First-principles data

Formula & Symmetry & Case & Theory & Remark & Result \\
\hline
bare tetragonal SrTiO3(001), SrO-ended & - & recoil ejection of O from the surface, kick along the outward normal to the O atom, which has 1 O-Ti and 4 O-Sr bonds to the surface and is outermost, 1.21 nm² cell at 0 K & r²SCAN & not checked against measurements & neutral O removal energy at frozen geometry 8.69 eV \\
H at an interstitial site in amorphous Sn-Zn oxide (Sn:Zn = 1:2 at. ratio) & - & charge -1, with H bonded to Sn at 1.71 Å, Zn at 1.86 Å, and 2.40 Å from the nearest O & r²SCAN & a learned potential made the glass; this method's wavenumbers just missed their lab check & highest harmonic vibrational frequency of H 1966 cm-1; Bader charge of the hydrogen atom -0.38 e \\
individual Fe adatom at the Pt(111) B-step with triangular microfacets & - & - & transition-state theory on r2SCAN+rVV10 with PBEsol's prefactor & this method missed its lab check on barriers; the slab's magnetism may be an artefact & single-path rate of terrace migration by hopping at 25 °C 1.8e+08 s⁻¹; single-path rate of terrace migration by hopping at 100 °C 1.3e+09 s⁻¹; single-path rate of terrace migration by hopping at 250 °C 1.2e+10 s⁻¹; single-path rate of terrace migration by hopping at 400 °C 4.3e+10 s⁻¹ \\
beta-Ga2O3 & C2/m & Fe on Ga's site next to Zn on Ga's site, charge 0, spin 2, on the Ga site with 4 O at a mean 1.84 Å and the Ga site with 6 O at a mean 2.00 Å, about C1 symmetry, nucleus: O with 2 Ga at 1.85 to 1.94 Å and 1 Fe at 1.96 Å, 1.96 Å from the atom with the most spin & PBEsol on HSE06 geometries & - & isotropic hyperfine interaction with the oxygen-17 nucleus -18.0 MHz; anisotropic ¹⁷O hyperfine coupling constant b (A∥ = a + 2b) -2.50 MHz; ¹⁷O quadrupole coupling constant 3.99 MHz; N↑ − N↓ in the atom's Voronoi cell 0.191 electrons \\
protonolysis reaction SiI$_2$(OCH$_3$)$_2$(g) + HI(g) → SiI$_3$OCH$_3$(g) + CH$_3$OH(g) & - & - & PBE0-D3(BJ)//ωB97X-D3(BJ) & - & H(products) − H(reactants) at 298 K 34.3 kJ mol⁻¹ \\
amorphous Ga-Zn oxide (Ga:Zn = 2:1) & - & O atom (bonded to 2 Ga and 1 Zn; 2.58 Å from the defect) at an O vacancy holding two H (charge 0; as two H on metals; the missing O was bonded to 3 Ga; nearest metals Ga at 1.8 Å, Ga at 2.1 Å, Ga at 2.2 Å, Zn at 3.4 Å and Ga at 3.5 Å) & r²SCAN & not checked against measurements; a learned potential made the glass; with the core hole its sign may differ & initial-state ΔBE(O 1s) vs. the O mean in the defect-free film 0.04 eV; ΔE$_B$(O 1s, initial state) with respect to the same site in the defect-free cell 0.22 eV \\
antipolar orthorhombic (Pbca) Hf0.5Zr0.5O2 with Er on 6.25% of the cation sites and compensating vacancies on 1.56% of the O sites & - & clamped to the polar phase's (111) plane at -2% biaxial strain, in its own lowest orientation, one quasi-random Hf15Zr15Er2O63 cell & DFT-LDA & not checked against measurements & pseudocubic lattice parameter, shortest axis 4.948 Å; intermediate pseudo-cubic cell parameter 5.009 Å; longest edge of the pseudocubic cell 5.164 Å \\
a 6-atom Mn cluster on bare C54-TiSi2(001) & - & lowest heaped or upright form & r2SCAN+rVV10 & the program warned about an electronic state; the thin slab distorts; the surface is metastable, as it has a lower form & min. d(Mn–Mn), intracluster 2.58 Å; shortest distance to a surface Si atom 2.42 Å; sum of the Bader charges of the cluster atoms 0.63 e; net spin magnetisation of the cluster by Hirshfeld partitioning 7.1 Bohr magnetons; E$_{adh}$ (vs. isolated cluster at its as-adsorbed geometry, positive if bound) 11.26 eV \\
amorphous mixed oxide of indium, gallium and zinc in the atomic proportions 1:4:1 & - & O atom (bonded to 1 In and 3 Ga; 2.57 Å from the defect) at interstitial H (charge -1; as a hydroxyl; nearest metals Ga at 2.3 Å, Ga at 2.4 Å, Ga at 2.6 Å, Ga at 2.7 Å and Ga at 2.8 Å) & r²SCAN & such values missed their lab check; a learned potential made the glass; metals trap two of the electrons, and in HSE06 such forms are almost never as stable as charge +1; includes a lasting rearrangement of the glass & electric quadrupole coupling constant C_Q of the O-17 nucleus -3.64 MHz; η (EFG) 0.77 \\
ZrN & Fm-3m & substitutional Mn on the Zr site at the coherent (111) twin boundary with the mirror plane on the cation layer & r²SCAN & - & net atomic charge of Mn from Bader analysis, site nearest the fault plane 1.06 e; nearest-neighbor distance of Mn on the site nearest the fault plane 2.374 Å; net atomic charge of Mn from Bader analysis, far from the fault 1.27 e; shortest interatomic distance to Mn at a site far from the fault 2.297 Å; relaxation volume Ω$_{rel}$ in the bulk-like region distant from the fault -2.0 Å³ \\
3.1 S-for-O substitutions per nm² on initially bare anatase TiO$_2$(001) & - & 1.28 nm² cell & rev-vdW-DF2//r2SCAN+rVV10 & the starting surface has a lower form & ΔE$_{vac}$ vs. the unmodified surface (referenced to the potential deep in the slab) 0.98 eV \\
Si(100)(2×1) with H–Si–Si–H dimers after replacement of H by Br to a coverage of 3.4 × 10¹⁴ atoms/cm² & - & recoil ejection of SiBr from the surface, kick along the outward normal to the group SiBr as a whole, which has 3 Si-Si bonds to the surface and whose Si lies 2.07 Å below the highest atom, 1.18 nm² cell at 0 K, one trajectory after a recoil of 19.03 eV & r2SCAN molecular dynamics & - & F$_{restoring}$ on SiBr at t = 72.38 fs 1.54 eV/Å; F$_{restoring}$ on SiBr at t = 84.34 fs 1.27 eV/Å; F$_{restoring}$ on SiBr at t = 96.88 fs 0.89 eV/Å; F$_{restoring}$ on SiBr at t = 109.93 fs 0.50 eV/Å; F$_{restoring}$ on SiBr at t = 123.13 fs 0.19 eV/Å \\
Al on Hf's site near the interface of amorphous HfO2 on amorphous Al2O3 & - & 2.2 Å into the amorphous HfO2 from interface 2, at a site bonded to 6 O & HSE & one site in one model; a metastable level; involves a charge at which the stack's own anions bond to each other; not converged with the cell's size; this method missed its lab check & (+1/0) charge transition level above the a-HfO$_2$ VBM 1.74 eV; conduction band minimum of amorphous HfO$_2$ minus the (+1/0) charge transition level 3.81 eV; (+1/0) charge transition level above the a-Al$_2$O$_3$ VBM 1.49 eV; conduction band minimum of amorphous Al$_2$O$_3$ minus the (+1/0) charge transition level 3.95 eV \\
β-phase Si$_3$N$_4$ (0001) surface with areal densities of 6.0 NH$_2$/nm² and 6.0 NH/nm² & - & band of the rock of CH3 bonded to N (mixed with the antisymmetric N-C stretch of CH3 bonded to N; the 3rd highest in wavenumber of 3 such; 4 modes per cell) at the reacting site after the step N-H* + HfCp(NMe2)3 → N-Hf(C5H5)(NMe2)2* + HNMe2, 1.5 nm² cell & r2SCAN+rVV10 & such values missed their lab check in r2SCAN+rVV10; the product may have lower forms & lowest harmonic normal-mode frequency within the band 1070 cm-1; max. harmonic freq. in the band 1108 cm-1 \\
a Ga dangling bond (backed by two As and one O) near the interface of Al2O3 on cation-terminated In0.5Ga0.5As(001) & - & 0.5 Å into the In0.5Ga0.5As from interface 1, the upper cation-terminated (001) face of In0.5Ga0.5As against Al2O3, total charge 0, reaction: among the atoms of Ga-H + HCl, a step that breaks Cl-H and forms In-Cl, Al-O and H-H & r2SCAN+rVV10 & one path at one site in one model; the H2 is bound to the site; the products have a lower arrangement; not checked against measurements & ΔE of the final state (reference: passivated site alone at q = 0 and free HCl) -0.40 eV \\
initially bare MgO(100), then modified (O replaced by 2 F: 11.4 per nm²) & - & recoil ejection of MgF4 from the surface, kick along the outward normal to the group MgF4 as a whole with ligands that it shared with its neighbours, which has 1 Mg-F and 7 F-Mg bonds to the surface and whose Mg lies 0.45 Å below the highest atom, 1.41 nm² cell at 0 K, one trajectory after a recoil of 23.88 eV & r2SCAN molecular dynamics & the fragment may still share charge with the slab where its flight was stopped & largest force drawing MgF$_4$ back toward the surface 6.98 eV/Å; MgF$_4$ height relative to its initial position at maximum force 0.780 Å; ejection angle from the surface normal as the MgF$_4$ clears the surface 2 °; in-plane translational energy of MgF$_4$ on leaving the surface 0.01 eV; kinetic part of the MgF$_4$ rovibrational energy at escape 1.73 eV; kinetic energy in the slab upon escape of the MgF$_4$ species 1.31 eV \\
reaction H2* → 2 H* on Al-terminated θ-CuAl2(001) precovered with 4.8 N(CH3)2 per nm² & - & 1.46 nm² cell & harmonic transition-state theory on RPBE//rev-vdW-DF2 & the surface itself rearranges; the search may have missed a lower arrangement of the layer & base-10 logarithm of the forward reaction rate constant in s⁻¹ at 200 °C -2.0; base-10 logarithm of the forward reaction rate constant in s⁻¹ at 300 °C 0.0; base-10 logarithm of the forward reaction rate constant in s⁻¹ at 400 °C 1.5; log₁₀(k_−1/s⁻¹), reverse step, per site with θ = 1 for each reacting adsorbate, T = 300 °C 5.7; log10 of the probability of reaction per impinging gas molecule at 300 °C, provided the layer does not block it -12.4 \\
aqueous conversion of [Mn(CH2N5)2(H2O)4] (octahedral, sextet, ligand bound by 2 ring N) to [Mn(CH2N5)2(H2O)3] (trigonal bipyramidal, sextet, ligand bound by 2 ring N) & - & balanced by liquid water; ligand, in any protonation state: 5-aminotetrazolate & PBE0-D3(BJ)/SMD//B3LYP-D4 with no outer waters & not checked against measurements & standard Gibbs energy change (ΔG°, 25 °C) 13.1 kJ mol⁻¹ \\
F-saturated diamond(100)-(2×1) dimer rows, one F per dimer atom & - & etch step H(g) → H (on its neighbour C), with the surface's C-C parted (the first reaction of H• near the C-C back bond of (*C)2(*CF)CF), 1.01 nm² cell & RPBE//r2SCAN+rVV10 & r2SCAN+rVV10 missed its lab check on barriers; a higher saddle may lie on the way; another bond may react more easily; semilocal DFT tends to lower or remove radicals' barriers & energy barrier from the adsorbed state 1.72 eV; transition-state energy relative to the separated reactants 1.74 eV; reverse barrier 0.83 eV \\
amorphous ternary oxide containing gallium and zinc in a mole ratio of 1 to 5 & - & O atom (bonded to 1 Ga and 3 Zn; 3.39 Å from the defect) at an O vacancy (charge +2; the missing O was bonded to 1 Ga and 3 Zn; nearest metals Zn at 2.3 Å, Zn at 2.4 Å, Zn at 2.5 Å, Ga at 3.1 Å and Zn at 3.4 Å) & r²SCAN & such values missed their lab check; a learned potential made the glass; includes a lasting rearrangement of the glass & electric quadrupole coupling constant C_Q of the O-17 nucleus 1.77 MHz; η (EFG) 0.88 \\
gas-phase silylation W((CH3)3CN)2(N(CH3)2)2 + Si2H6 → W((CH3)3CN)2(N(CH3)2)(SiH3) + SiH3N(CH3)2 & - & - & r2SCAN-D4//ωB97X-D3(BJ) & not checked against measurements & H(products) − H(reactants) at 298 K 3.4 kJ mol⁻¹ \\
monoclinic HfO$_2$ & P2$_1$/c & Si dopant on a Hf site next to a Zr dopant on a Hf site, charge -1, C1 symmetry & HSE06 at r2SCAN's lattice & - & mean Si–O distance (defect Si to 3 O neighbours) 1.674 Å \\
Si$_{0.5}$Ge$_{0.5}$(100) 2×1 with a single Cl bonded to each dimer atom & - & etch step H(g) → H (on its neighbour Si), with the surface's Si-Si parted (the first reaction of H• near the Si-Si back bond of (*GeCl)(*Si)2SiCl), near the site: one Si atom starts bonded to Si at 2.36, Si at 2.36, Si at 2.39, Ge at 2.41 Å, 1.22 nm² cell & r2SCAN+rVV10 & one random arrangement of the alloy & Si-H distance of the newly formed bond in the product 1.51 Å \\
InGaZnO$_4$:Br (R3m, 2.78% substitution on the O site, [Br] = 1.4×10²¹ cm⁻³) & - & crystal with Ga and Zn in separate layers, periodic array of neutral dopants, site beside 1 Ga and 3 Zn, at the undoped r2SCAN lattice, site symmetry m, no spin-orbit coupling & LAK on r2SCAN geometries & not checked against measurements & Fermi level position with respect to the conduction band edge (E$_F$ − E$_c$) 1.303 eV \\